Simulation summary

Calculations on InGa2BP4 (space group R3m) (-0.5% biaxial strain parallel to (0001)) with HSE06 hybrid DFT yield a calculated band gap of 0.88 eV.